Simulation summary

Within PBEsol, Mg6O5Se (C2/m) is found to have an elastic Debye temperature of 638.9 K. Within r2SCAN, Li2CaY3S6 (C2/m) is found to have an elastic Debye temperature of 411.7 K. Within HSE06, GeMoN4Na2 (No. 82) is found to have an elastic Debye temperature of 459.9 K. Ag3Ti2 (No. 63) was studied in PET-OMat-S (machine-learned potential), where its elastic Debye temperature equals 272.6 K. Within r2SCAN, Al2Ga3Hf3 (No. 47) is found to have an elastic Debye temperature of 353.2 K. Within optPBE-vdW, CaOF (C2/m) is found to have an elastic Debye temperature of 507.6 K. Within PBEsol, AlGa2Hf (No. 123) is found to have an elastic Debye temperature of 292.8 K. Within PBEsol, AsISr2 (No. 166) is found to have an elastic Debye temperature of 202.6 K. Within r2SCAN, Ge3La3Ru2 (No. 12) is found to have an elastic Debye temperature of 248.8 K. Ca3CoO (No. 221) was studied in PBEsol (remark: doubtful), where its elastic Debye temperature equals 388.1 K. YCuTe2 (C2/m) was studied in PBEsol, where its elastic Debye temperature equals 218.8 K. Within HSE06, Au6PbBi (Pmm2) is found to have an elastic Debye temperature of 120.8 K.